A surface O atom (bonded to 3 Al; accepting an H bond from O; 2.9 Å below the adsorbate-free surface's top heavy atom) beside intact adsorbed AlCl3 on amorphous Al2O3 with a surface OH density of 7.2 nm⁻² (coverage 0.90 per nm²) was studied in HSE06 ΔSCF on r2SCAN+rVV10 geometries (remark: its lab check passed, but had no case like this; one small patch, and a learned potential made the glass; the surface is metastable, as it has a lower form; a bond of the surface opens), where its O 1s binding energy (referenced to the vacuum level of the adsorbate-free surface, calibrated to one measured line) equals 535.90 eV and its O 1s relative binding energy (substrate line set to zero) equals -0.09 eV.
Within rev-vdW-DF2, the reaction Ir(CH3C(O)CHC(CH2)O)(CO)2* → Ir(CO)2* + CH3C(O)CHC(CH2)O* on Si-terminated IrSi(011) (axes b < a < c) is found to have a breaking Ir-O bond distance at the TS of 2.89 Å, an imaginary frequency of the transition state (magnitude, rigid slab) of 36 cm⁻¹, a net QTAIM charge on the adsorbate in the transition state of -1.60 e and an E_ZPE(TS) − E_ZPE(IS) of -0.01 eV.
An In atom (bonded to 5 O; 2.95 Å from the defect) at interstitial H (charge +1; as a hydroxyl; nearest metals Ga at 2.5 Å, Ga at 2.5 Å, Zn at 2.6 Å, In at 2.9 Å and In at 3.2 Å) in amorphous InGaZnO4 of low density (4.75 g/cm³) was studied in HSE06 on r2SCAN geometries (remark: such values missed their lab check, which had only other elements; a learned potential made the glass; the structure isn't a minimum in HSE06), where its ¹¹⁵In quadrupole coupling C_Q (eQV_zz/h) equals -236 MHz.
A surface Ir atom (bonded to 9 Ir, and to F of the adsorbate; level with the adsorbate-free surface's top heavy atom; one of 3 alike) beside the adsorbed product of the step MoF6 → MoF5* + F* on bare Ir(111) slab (coverage 0.98 per nm²) was studied in PBEsol ΔSCF on r2SCAN+rVV10 geometries (remark: its lab check passed, but had no case like this; the product may have lower forms), where its Ir 4f7/2 BE (vs. E_F, one-point calibration to experiment) equals 60.70 eV and its Ir 4f7/2 relative binding energy (substrate line set to zero) equals -0.11 eV.
Within HSE06-D3(BJ)//r2SCAN+rVV10, the etch step (*O)2SiF2 + CHF3(g) → (*O)SiF3 + *OCHF2 (CHF3 breaking the Si-O back bond; once the site has reacted with 1 HF) on α-cristobalite SiO2(101) slab terminated by 4.9 single Si–OH groups per nm² of surface (1.63 nm² cell) is found to have a calculated electronic band gap of the thin slab prior to the step, with surface states included of 7.72 eV, a vacuum-aligned HOMO level of the starting slab of -9.16 eV, a slab conduction band minimum (CBM) including surface states, relative to vacuum, before reaction of -1.44 eV, a calculated HOMO–LUMO gap of the thin slab at the transition state, including surface states of 3.73 eV and a calculated thin-slab band gap including surface states with the products adsorbed of 7.71 eV.
Within transition-state theory on rev-vdW-DF2//r2SCAN+rVV10, the reaction [C2H5O]* + HfCl4 → Cl* + [C2H5O]HfCl3 at a full inhibitor layer of ethanol (bound by EtOH → C2H5O* + ½ H2; 6.7 per nm²), less one molecule per cell, on pristine TiN(100) (1.78 nm² cell, gas at 10 Pa) (remark: not checked against measurements; from a constrained structure, not a true saddle; the constraint may raise the top; the products lie above the transition state; with estimated vibrations) is found to have an Arrhenius parameter E_a for the rate constant from the adsorbed state at 250 °C of 0.53 eV, a base-10 logarithm of the unimolecular rate constant from the adsorbed state in s⁻¹ at 250 °C of 7.6 and a log10 of the probability of reaction per gas-surface collision at 250 °C of -5.7.
Within r2SCAN-D4//ωB97X-D3(BJ), the gas-phase ion-pair formation e⁻ + SiEt → Si⁻ + C2H5⁺ + e⁻ (remark: not checked against measurements) is found to have a thermodynamic energy threshold E_thr at 0 K of 9.38 eV.
the aqueous cleavage of the Si-F bond of Si(OSiH3)3-F (a cluster model of fluorinated SiO2) by NH3 (3 further explicit waters, etchant at 1 mol/L, associative path) was studied in ωB97M-V/SMD//B3LYP-D4 (remark: this method missed its lab check), where its gas-phase electronic energy term in the Gibbs free energy barrier ΔG‡ at 25 °C equals 7.2 kJ/mol, its implicit solvation contribution to the free energy barrier at 25 °C equals -0.9 kJ/mol, its zero-point component ΔE_ZPE of the Gibbs activation energy at 25 °C equals 17.0 kJ/mol, its thermal enthalpy term ΔH‡_therm of the Gibbs energy of activation at 25 °C equals -6.5 kJ/mol and its -TΔS term in the Gibbs free energy barrier at 25 °C equals 72.1 kJ/mol.
an adlayer of EtCp on Al-terminated RuAl(100) (1.61 nm² cell) was studied in rev-vdW-DF2, where its surface work function at 0.6 adsorbates/nm² equals 3.39 eV, its q_Bader per adsorbate (average, 0.6 nm⁻²) equals -0.82 e, its surface work function at 1.2 adsorbates/nm² equals 3.37 eV, its q_Bader per adsorbate (average, 1.2 nm⁻²) equals -0.82 e, its surface work function at 1.9 adsorbates/nm² equals 3.41 eV and its q_Bader per adsorbate (average, 1.9 nm⁻²) equals -0.81 e.
Within r²SCAN, the Rh self-interstitial in rhodium silicide (P213) (remark: not checked against measurements) is found to have an effective formation energy at 300 °C and exact stoichiometry of 4.11 eV.
Within r²SCAN, a Ga atom (bonded to 4 O; 3.18 Å from the defect) at interstitial H (charge +1; as a hydroxyl; nearest metals Zn at 2.5 Å, In at 2.6 Å, In at 2.7 Å, In at 3.1 Å and Ga at 3.2 Å) in amorphous multicomponent oxide with In, Ga and Zn cations in a mole ratio of 5:1:6 (remark: such values missed their lab check; a learned potential made the glass) is found to have a ⁷¹Ga NMR quadrupolar coupling parameter C_Q of 15.2 MHz and an electric-field-gradient (EFG) asymmetry η of 0.33.
An N atom (bonded to 3 H, and to Si of the surface; donating 2 H bonds to N) of intact adsorbed NH3 on clean β-Si3N4(0001) surface (coverage 0.67 per nm²) was studied in r2SCAN ΔSCF on r2SCAN+rVV10 geometries (remark: not checked against measurements; the surface is metastable, as it has a lower form), where its XPS chemical shift of N 1s vs. N bonded to 3 H in NH3(g) equals 0.82 eV, its initial-state contribution to the N 1s core-level shift relative to N bonded to 3 H in gas-phase NH3 equals 3.10 eV and its final-state contribution to the N 1s core-level shift relative to N bonded to 3 H in gas-phase NH3 equals -2.28 eV.
Within rev-vdW-DF2, an α-In2Se3 homobilayer (both tetrahedrally coordinated sides at the outer surfaces) switching from AbBcA BaCcB to AbBcA CbAaC by interlayer sliding (under a vertical pressure of 8 GPa, sites lettered from the bottom, anions in capitals) (remark: not checked against measurements; rough, as the gap is nearly or fully closed; a layer's own planes slip at some shifts, so it may keep its form only by symmetry; the stacking is a saddle in r2SCAN+rVV10 once the layers' own planes may shear) is found to have a change in the potential step ΔV = V(vacuum above) − V(vacuum below) of -154.4 mV and a switchable vertical polarization in 2D (half the absolute difference in areal dipole density between the two states) of 0.684 pC/m.
Within harmonic transition-state theory on r2SCAN+rVV10//rev-vdW-DF2, the decomposition of CHNH* into CNH* and H* over Ni/Si-terminated NiSi(010) (lattice constants ordered b < a < c) (remark: the same calculation in rev-vdW-DF2 missed its lab check on barriers) is found to have a lg(k_fwd/s⁻¹) at 200 °C of 0.4, a lg(k_fwd/s⁻¹) at 300 °C of 2.6, a lg(k_fwd/s⁻¹) at 400 °C of 4.2 and a 300 °C reverse rate constant per site at unit coverages, log10(k/s⁻¹) of 6.4.
Magnesium interstitial at the Lomer edge dislocation in silicon (Fd-3m) (Burgers vector 1/2⟨110⟩, line along ⟨110⟩, glide plane (001), core structure: 5/7 ring, one defect per 15.4 Å of line) was studied in r²SCAN (remark: this method missed its lab check; the crystal between the cell's cores is strongly sheared), where its dislocation binding energy with the Fermi level at the middle of the band gap, positive if attractive, defect charge +2 in the bulk and +1 at the dislocation core equals 1.07 eV, its dislocation binding energy of the defect with charge +2, positive if attractive equals 0.84 eV and its dislocation binding energy of the defect with charge +1, positive if attractive equals 1.27 eV.
polar orthorhombic (Pca21) ZrO2 with Gd on 6.25% of the cation sites and Nb on 6.25% of the cation sites (stress-free, one quasi-random Zr28Gd2Nb2O64 cell, single domain, axis 1 the long one and 3 along the polarization as counted from fluorite) was studied in PBEsol (remark: not checked against measurements), where its piezoelectric stress constant e33 equals -1.68 C/m2, its piezoelectric stress constant e31 equals -1.77 C/m2, its piezoelectric stress constant e32 equals -1.87 C/m2, its piezoelectric stress constant e15 equals -0.27 C/m2 and its piezoelectric stress constant e24 equals 0.85 C/m2.
the surface step MoBr2* + H* → MoBr* + HBr* on the (111) face of molybdenum was studied in harmonic transition-state theory on optB88-vdW//rev-vdW-DF2 (remark: the same calculation in rev-vdW-DF2 missed its lab check on barriers; probably too high; no saddle, and the path may rise further), where its 200 °C forward rate constant per site at unit coverages, log10(k/s⁻¹) equals -11.4, its 300 °C forward rate constant per site at unit coverages, log10(k/s⁻¹) equals -6.9, its 400 °C forward rate constant per site at unit coverages, log10(k/s⁻¹) equals -3.7 and its 300 °C reverse rate constant per site at unit coverages, log10(k/s⁻¹) equals 13.1.
N on O's site next to interstitial H in HfSiO4 (I41/amd) (charge +1, spin 1/2, about C1 symmetry, nucleus: O with 1 Si at 1.63 Å and 2 Hf at 2.14 to 2.30 Å, 2.5 Å from the atom with the most spin) was studied in r2SCAN on HSE06 geometries (remark: this charge is never the stable one; in a test radical the isotropic part was over 25% off the all-electron value), where its Fermi contact hyperfine coupling a_iso of ¹⁷O equals -24.8 MHz and its ¹⁷O dipolar hyperfine coupling T (A∥ = a_iso + 2T) equals -16.5 MHz.
H interstitial in amorphous In2O3 was studied in DD-PBE0 (remark: a learned potential made the glass; not checked against measurements), where its standard deviation of ε(+1/-1) across sites (hydride only for q = -1) equals 0.17 eV.
antipolar o-HfO2 (Pbca) (clamped to the polar phase's (101) plane at 0% biaxial strain, in its own lowest orientation) was studied in LDA (remark: not checked against measurements), where its min(a_pc, b_pc, c_pc) equals 4.977 Å, its intermediate pseudo-cubic cell parameter equals 4.997 Å and its longest edge of the pseudocubic cell equals 5.170 Å.
gaseous As(NMe2) was studied in ωB97M-V//PBE0-D3(BJ) (remark: spin-contaminated; a ground state's spin is unsure), where its singlet → triplet spin-state energy ΔE equals 1.2 kJ/mol.
Si–O bond cleavage in SiF3-OSi(OH)2F (a cluster model of SiO2) by F⁻ in aqueous solution (3 further explicit waters, etchant at 1 mol/L, associative path) was studied in PBE0-D3(BJ)/SMD//B3LYP-D4 (remark: this method missed its lab check; the change with temperature is unreliable), where its log10 of the Eyring rate constant per bond (s⁻¹) at 80 °C and 1 M etchant equals 5.3.
the gas-phase dissociative electron attachment e⁻ + MgH(OMe) → Mg(OMe) + H⁻ was studied in r2SCAN-D4//ωB97X-D3(BJ) (remark: not checked against measurements), where its thermodynamic energy threshold E_thr at 0 K equals 2.15 eV.
Within ωB97M-V//ωB97X-D3(BJ), the Si(OCH3)3(CH2CH2CH3)···SiH(OSiH3)3 reactant complex on the gas-phase pathway to SiH(OCH3)2(CH2CH2CH3) + Si(OCH3)(OSiH3)3 (singlet; second reactant: a molecular model of a hydride; surface modeled: silica) (remark: not checked against measurements) is found to have a H − H(separated reactants) at 298 K of -36.6 kJ/mol.